{"compound": "monoclinic RbAgScCl5", "space_group": "C2/c", "method": "r²SCAN+rVV10", "hole mass (at 10° from the normal to the bc plane) [m_e]": 2.0, "hole mass (along b) [m_e]": 2.9, "hole mass (at 10° from c) [m_e]": 4.0}
{"compound": "tetragonal Ca2MgAg3Zn4", "space_group": "P-4m2", "method": "r2SCAN", "width of hyperbolic range [eV]": 0.00, "mean interband ε2 from 800 to 2500 nm": 35}